DFT results

compound & space group & functional & result \\
\hline
Zr6RuCu5 & Cmmm & DFT (r2SCAN) & volume 17.3 Å³ per atom \\
Ru₂Ir₃ & C2/c, monoclinic & DFT (r2SCAN) & DOS at the Fermi level 0.92 per eV per atom \\
Cu(O₂)(SeO₃) & P2₁2₁2₁, orthorhombic & hybrid DFT (HSE06) & calculated Eg 2.36 eV \\
CaP₂ & P2₁/c, monoclinic & DFT (r2SCAN) & volume 22.1 Å³ per atom \\
Cs2CeAsS3Cl2 & Pnma & r2SCAN+rVV10 & cerium site moment 0.99 μ_B \\
AgGaSiSe₄ & I4̄, tetragonal & r2SCAN+rVV10 shifted to the HSE06 gap & refractive index for 589 nm light polarised normal to the c axis 2.78; refractive index along the c axis at 589 nm 2.71 \\
Pd₈SiBi₂ & C2/m, monoclinic & DFT (r2SCAN) & palladium 4d density of states at the Fermi energy per eV per palladium atom 0.26; silicon 3p density of states at the Fermi energy per eV per silicon atom 0.28; bismuth 6s density of states at the Fermi energy per eV per bismuth atom 0.063; bismuth 6p density of states at the Fermi energy per eV per bismuth atom 0.49 \\
NiZnGa & Amm2 & DFT (r2SCAN) & ħω_p 6.29 eV; RMS Fermi velocity 7.60 ×10⁵ m/s; figure of merit ρ0λ 10.4 ×10⁻¹⁶ Ω m²; ωp,min 5.26 eV; maximum plasma frequency 6.82 eV; ρλ product along the best axis 9.32 ×10⁻¹⁶ Ω m² \\
AgAuAl₂O₄ & P6̄m2, hexagonal & DFT (r2SCAN) & bulk-to-shear modulus ratio 2.70; longitudinal elastic wave velocity (vl) 5.89 km/s; vt 2.94 km/s; Debye velocity 3.29 km/s; characteristic Debye temperature Θ 440 K; glass limit of κ_lat 1.3 W/(m K) \\
Ni₅Nb(PO₄)₆ & R3, rhombohedral & r2SCAN+U & magnetic moment 0.00 μ_B/atom \\
RhIrSn4 & P4/mmm & DFT (r2SCAN) & DOS(EF) (with SOC) 0.32 per eV per atom \\
BaTiTeO6 & P312 & GW (G0W0@r2SCAN) & calculated Eg 4.93 eV \\